{"formula": "solid Lu(C9H15O2)3(phen) (C9H15O2 has SMILES CC(C)C(=O)C=C([O-])C(C)C)", "case": "molecular crystal, space group P21/c, 4 formula units per primitive cell, hypothetical packing copied from the Dy analogue", "xc": "rev-vdW-DF2", "average Lu–O bond length [Å]": 2.259, "average Lu–N bond length [Å]": 2.504, "nearest C–H distance between neighboring molecules [Å]": 2.59, "nearest O–H distance between neighboring molecules [Å]": 2.41, "closest approach of carbon atoms in different molecules [Å]": 3.28}